DFT results

crystal; case; functional; remark; result
SiCl3N(CH3)2 adsorbed on Si-terminated CoSi2(111); -; rev-vdW-DF2; this method missed its lab check on binding energies; "free energy of adsorption with harmonic vibrational contributions at 200 °C and 10 Pa 0.72 eV; free energy of adsorption with harmonic vibrational contributions at 300 °C and 10 Pa 1.00 eV; free energy of adsorption with harmonic vibrational contributions at 400 °C and 10 Pa 1.26 eV"
the gas-phase ion-pair formation e⁻ + W(CO)3(NH3) → W(CO)3⁻ + NH3⁺ + e⁻; -; B2GP-PLYP-D3(BJ)//ωB97X-D3(BJ); not checked against measurements; 0 K thermochemical threshold energy 9.89 eV
amorphous multicomponent oxide with In, Ga and Zn cations in a mole ratio of 1:3:6; "Ga atom (with a share of the trapped electrons; neighbours O at 1.91, 1.92 and 1.96 Å; nearest metal Zn at 2.49 Å; 1.54 Å from the defect) at an O vacancy holding one H (charge -1; as H on metal; the missing O was bonded to 1 Ga and 2 Zn; nearest metals Ga at 1.5 Å, Zn at 1.7 Å, Zn at 1.8 Å, Zn at 2.7 Å and Ga at 3.3 Å)"; LAK on r²SCAN geometries; "such values missed their lab check; a learned potential made the glass; metals trap two of the electrons, and in HSE06 such forms are almost never as stable as charge +1"; "gallium-71 quadrupolar coupling C_Q -24.3 MHz; η (EFG) 0.36"
rutile TiO2–ZrO2 with (100) superlattice ordering; 1 and 3 cation planes in turn, stress-free, space group P2; HSE06 on r²SCAN+rVV10 geometries; not checked against measurements; computed E_gap 4.56 eV
the gas-phase reaction Ru(C2H5)Cp(CO)2 + cyclo[CH2SiH2CH2SiH2] → Ru(CH2SiH2CH2SiH2CH2CH3)Cp(CO)2; "second reactant: a molecular model of a carbosilane ring of two Si; surface modeled: a low-k organosilicate"; ωB97M-V//ωB97X-D3(BJ); "not checked against measurements; part of the path wasn't followed, so the barrier may be higher"; relative enthalpy ΔH of the singlet TS in step 1 of 2 at 298 K (separated reactants as zero) 223.4 kJ/mol
clean monoclinic HfO2(-111) surface; reaction Hf(OiPr)* + iPrOH(g) → Hf(OiPr)2* + H* (on O) at a top Hf atom (originally bonded to 6 O), 1.31 nm² cell; ωB97M-V//r²SCAN+rVV10; not checked against measurements; reaction energy for uptake of the ligand -1.90 eV
clean Mo(110); "surface Mo atom (bonded to 10 Mo, and to 3 C of the adsorbate; 0.1 Å above the adsorbate-free surface's top heavy atom) beside the adsorbed product of the step RuCp2 → Ru(C5H5)* + C5H5*, coverage 0.89 per nm²"; RPBE ΔSCF on r²SCAN+rVV10 geometries; "its lab check passed, but had no case like this; the product may have lower forms"; "binding energy E_b of the molybdenum 3d5/2 level with respect to the Fermi energy after calibration to one experimental line 227.77 eV; Mo 3d5/2 BE shift from the substrate signal -0.13 eV"
glassy InGaZnO4; "O vacancy (charge +1; the missing O was bonded to 2 In, 1 Ga and 1 Zn; nearest metals Ga at 1.7 Å, In at 2.4 Å, Zn at 2.6 Å, In at 2.8 Å and Zn at 3.2 Å)"; DFT (r2SCAN); "not checked against measurements; a learned potential made the glass; this form is never the stable one in HSE06"; "standard deviation σ of the entire In, Ga and H hyperfine pattern in ESR 82.7 mT; square root of the second central moment of the full EPR spectrum due to In, Ga and H hyperfine interactions without the nucleus contributing most 53.3 mT; normalized participation ratio of the spin density (~170-atom cell) 0.048"
Ba-deficient perovskite BaTiO3 with 1 Ba-site vacancy and 2 Ba-site La per 8 f.u.; lowest arrangement found, stress-free, space group Cm, pseudocubic axes a ≤ b ≤ c; r²SCAN+rVV10; "this method missed its lab check; functionals disagree on how polar it is; the cell is polar, so this may be a frozen ferroelectric's response"; "a-axis soft-mode frequency 75 1/cm; ω_soft (E ∥ b) 126 1/cm; soft-mode frequency along the c axis 126 1/cm; a-axis soft-mode contribution normalized to the a-axis ionic dielectric constant 0.32; fraction of the b-axis ionic permittivity due to the soft mode 0.12; relative contribution of the soft mode to the lattice dielectric constant along c 0.12"
wurtzite Ga0.75Sc0.25N with In on 12.5% of the cation sites; stress-free, one quasi-random Ga30Sc12In6N48 cell, lowest unconstrained path found for polarization reversal in 48 formula units; DFT (PBEsol); not checked against measurements; energy barrier to polarisation reversal, ΔE_b 85.8 meV per formula unit
wurtzite-structure Al0.75Sc0.25N containing 8.33 at.% calcium and 8.33 at.% zirconium relative to total cations; stress-free, one quasi-random Al28Sc12Zr4Ca4N48 cell; DFT (PBEsol); the same calculation in r2SCAN+rVV10 missed its lab check; "high-frequency dielectric constant perpendicular to the c axis 5.70; ε∞ (E ∥ c) 6.02"
glassy In2O3; O atom (bonded to 4 In at 2.09 to 2.31 Å) (the lower in coupling of 2 such), defect-free, quenched sample 3; r²SCAN with semicore states; "such values missed their lab check; a learned potential made the glass; the sign means little, as η is near 1"; ¹⁷O quadrupolar coupling constant C_Q -3.78 MHz
Rh(CH3)F5 adsorbate on the Al/Rh-terminated RhAl(110) facet; -; rev-vdW-DF2; some starts fell apart, so it may be short-lived; "shortest F–Al bond length between adsorbate and surface 1.73 Å; shortest F–Rh bond length between adsorbate and surface 2.20 Å; length of the Rh–C bond in the adsorbed state 2.01 Å; longest Rh-F bond length in the adsorbate 2.38 Å"
amorphous oxide of In and Zn in the atomic ratio 1:1; O atom (neighbours Zn at 1.92 Å (which has 4 O), In at 2.15 Å (5 O), In at 2.39 Å (6 O), In at 2.41 Å (6 O)), defect-free, quenched sample 4, 1 eV broadening, energy scale calibrated to ZnO's measured peak; r²SCAN with a full core hole; "not checked against measurements; a learned potential made the glass"; "maximum cross-section σ_max of the 1st of 3 O K-edge absorption peaks 1.01 Mb; O K-edge absorption cross section at the 2nd of 3 peaks 0.73 Mb; O K-edge XANES peak cross-section (peak 3 of 3) 0.72 Mb"
amorphous In-Zn oxide (In:Zn = 1:2); "H atom (of a hydroxyl; nearest O at 1.020 and 1.53 Å; its O has Zn at 2.00 Å (which has 4 O), In at 2.17 Å (6 O), In at 2.24 Å (6 O)) at interstitial H (charge +1; as a hydroxyl; nearest metals Zn at 2.3 Å, Zn at 2.4 Å, In at 2.4 Å, Zn at 2.4 Å and In at 2.8 Å)"; DFT (r2SCAN); "such values missed their lab check, which had only other elements; a learned potential made the glass"; "²H C_Q 0.148 MHz; η (EFG) 0.05"
interstitial H in a stack of amorphous HfO2 and amorphous SiO2 between TiN(001) electrodes with 1.7 more O per nm²; 10.4 Å from the electrode's outer plane at interface 2 (with the amorphous SiO2) and 0.5 Å from the boundary between the oxides, in the amorphous SiO2, 8.6×10¹³ per cm²; hybrid DFT (HSE06); one site in one model; "ΔN_Bader of the electrode due to the defect (positive for electrons gained) -0.51; closest-neighbor bond length of the H atom, to Si 1.47 Å; charge state of the H atom by Bader charge partitioning -0.71 e"